{"formula": "wurtzite aluminum nitride", "sg": "P63mc", "case": "Ge-for-Al substitution complexed with a Zr-for-Al substitution, charge -1, spin 1/2, about Cs symmetry, nucleus: N with 3 Al at 1.88 to 1.90 Å and 1 Ge at 1.98 Å, 4.09 Å from the atom with the most spin, mean of 2 alike", "xc": "HSE06 hybrid DFT", "smallest-magnitude principal value of the ¹⁴N hyperfine tensor [MHz]": 8.92, "¹⁴N principal hyperfine coupling constant (middle by magnitude) [MHz]": 9.12, "¹⁴N HFC tensor principal value of greatest magnitude [MHz]": 12.3, "core polarisation term of the ¹⁴N isotropic HFCC [MHz]": -0.75}
{"formula": "wurtzite gallium(III) nitride", "sg": "P63mc", "case": "Ca-for-Ga substitution complexed with a Sc-for-Ga substitution, charge 0, spin 1/2, about C1 symmetry, nucleus: N with 3 Ga at 1.96 to 1.99 Å and 1 Ca at 2.25 Å, with the most spin", "xc": "HSE06 hybrid DFT", "smallest-magnitude principal value of the ¹⁴N hyperfine tensor [MHz]": -7.47, "¹⁴N principal hyperfine coupling constant (middle by magnitude) [MHz]": -7.53, "¹⁴N HFC tensor principal value of greatest magnitude [MHz]": 101, "core polarisation term of the ¹⁴N isotropic HFCC [MHz]": -36.9}
{"formula": "cubic boron nitride", "case": "B vacancy complexed with an interstitial H atom, charge -1, spin 1/2, about Cs symmetry, nucleus: N with 4 B at 1.56 to 1.58 Å, 2.43 Å from the atom with the most spin, mean of 2 alike", "xc": "HSE06 hybrid DFT", "smallest-magnitude principal value of the ¹⁴N hyperfine tensor [MHz]": 5.06, "¹⁴N principal hyperfine coupling constant (middle by magnitude) [MHz]": 5.12, "¹⁴N HFC tensor principal value of greatest magnitude [MHz]": 13.5, "core polarisation term of the ¹⁴N isotropic HFCC [MHz]": -2.57}